Calculated properties

Calculations on CaCuFTe (P4/nmm, #129) (+1.5% biaxial strain in the (001) plane) with DFT-PBEsol yield a lowest Γ-point phonon frequency excluding acoustic modes (imaginary reported as negative) of 31.95 cm-1.

Calculations on C2RhY (Amm2, #38) (-2% uniaxial strain along [010]) with DFT (r2SCAN) yield a longest Rh–X distance (X = first-shell neighbor) of 2.131 Å and an average strain perpendicular to the loading direction of 0.842 %.

Calculations on CoGa3La (I4mm, #107) with PET-OMat-S (machine-learned potential) yield a lowest Γ-point phonon frequency excluding acoustic modes (imaginary reported as negative) of 65.97 cm-1.

Calculations on MnHgSe2 (R-3m) with AM05 (remark: doubtful: it includes the strain energy of another functional's geometry) yield a formation energy from the elements of -0.3 eV/atom.

Calculations on Lu4N2S2Se (C2/m) with DFT (r2SCAN) yield a mean separation ⟨d⟩ between sulfur and its 6 closest neighbors of 2.913 Å.

Calculations on AlPt (P4/nmm, #129) with optB86b-vdW yield a (ρλ)_ab of 9.354 10⁻¹⁶ Ω m² and an out-of-plane (c-axis) ρλ product of 10.90 10⁻¹⁶ Ω m².

Calculations on GaPSe4 (P-42c, #112) (at 1.5 GPa) with r2SCAN+D3(BJ) yield a lowest Γ-point phonon frequency excluding acoustic modes (imaginary reported as negative) of 52.96 cm-1.

Calculations on AlGa2PSb2 (Cm, #8) with DFT (r2SCAN) yield an atomic volume of 26 Å^3/atom.

Calculations on AlMoTiW (P4mm, #99) with PET-OMat-S (machine-learned potential) yield a polycrystalline shear modulus in the Voigt-Reuss-Hill approximation of 78.45 GPa, an isotropic Young's modulus in the Voigt–Reuss–Hill (VRH) scheme of 204.4 GPa, a C11 of 267.0 GPa, a C12 of 135.7 GPa, a C13 of 137.4 GPa and a C33 of 212.5 GPa.

With evGW@r2SCAN, we obtain for SrSb2SnO6 (R3) (+4.5% uniaxial strain along [0001]) a calculated energy gap of 5.4 eV.

Calculations on MoSi2Ta2Zr (Cm, #8) with DFT-PBEsol yield an aggregate compressional wave velocity VP of 5.813 km s⁻¹, a vt (polycrystal) of 3.268 km s⁻¹ and a Debye temperature ΘD from the average sound velocity of 429.4 K.

With revM06, we obtain for InGa2AlAs4 (I-42m) a calculated lowest direct band-gap energy E_dir of 2.817 eV.

With DFT (r2SCAN), we obtain for Au3AgZn2 (P4/mmm) a crystallographic density Dx of 14.15 g/cm3, an average nearest-neighbor distance of 2.733 Å, a unit cell dimension a of 3.045 Å, a lattice constant c of 10.50 Å and an avg. NN distance at the Zn site (12 neighbors) of 2.822 Å.

Calculations on Zn4S3Te (R3m) with PET-OMAD-S (machine-learned potential) yield a lowest Γ-point phonon frequency excluding acoustic modes (imaginary reported as negative) of 39.63 cm-1.

Calculations on ordered KI1.5Cl0.5 (P-1, #2) with DFT (r2SCAN) yield a calculated energy gap of 2.0 eV.

Calculations on Rh2SnY (I4/mmm, #139) (+1.5% shear strain between [110] and [001]) with hybrid DFT (HSE06) yield a calculated energy gap of 0.0 eV.

With hybrid DFT (HSE06), we obtain for F4H2KRb (I422, #97) a calculated energy gap of 9.0 eV.

With DFT-PBEsol, we obtain for Cd2HgTe4Zn (R3m, #160) a lowest Γ-point phonon frequency excluding acoustic modes (imaginary reported as negative) of 20.47 cm-1 and a phonon thermal conductivity perpendicular to the c-axis at room temperature of 2.486 W/(m·K).

With DFT (r2SCAN), we obtain for AlAsAu2S4 (P1, #1) (remark: doubtful: it relaxed to a cell whose proportions differ from the given one's by over 8%) an incompressibility of 20 GPa.

Calculations on CMg2NV4 (P-3m1, #164) with DFT (r2SCAN) yield a phonon-limited in-plane resistivity ρab at room temperature of 46.55 μΩ·cm, a ρph(300 K) along c of 48.20 μΩ·cm, an electron-phonon mass enhancement parameter λ of 0.316 and a mean free path of electrons at room temperature of 4.945 nm.

With DFT (r2SCAN), we obtain for CdNiRhSc (F-43m, #216) an electronic DOS in a window of about ±0.2 eV centered on the Fermi energy of 0.573 states/eV per atom and a mean Fermi velocity ⟨vF⟩ of 3.591 10⁵ m/s.

Calculations on GaInS6Zn3 (R3m, #160) with GAM (remark: doubtful: the cells may differ in a second way, such as a distortion that only some of them made, so their differences needn't come from the stated change) yield a calculated energy gap of 0.0 eV. When GaInS6Zn3 (phase not stated) is measured, the band gap is 3.26 eV.

Calculations on HfZr2 (P6/mmm, #191) (-0.5% biaxial strain in the (0001) plane) with HSE03 yield an atomic volume of 23 Å^3/atom.

Calculations on Ge2LaPtSi (I4mm, #107) with DFT-PBEsol yield an atomic volume of 19 Å^3/atom.